Q: What does HSE06 give for Mg2CdO3 [P-3m1]?
A: The theoretical band gap is 3.69 eV.

Q: What does an optimally tuned hybrid with spin-orbit coupling give for α-SrTa2O6?
A: The theoretical band gap is 5.42 eV.
Experimentally, it has a band gap of 4.4 eV (orthorhombic).